Calculated properties

[DFT-PBEsol] BiPd5Zn (space group P4/mmm), +2% isotropic strain within the (001) plane: reflectance at 589 nm = 65.22 %, refractive index at 589 nm = 2.477, extinction coefficient at 589 nm = 4.050, refractive index at 193 nm = 1.250, extinction coefficient at 193 nm = 1.606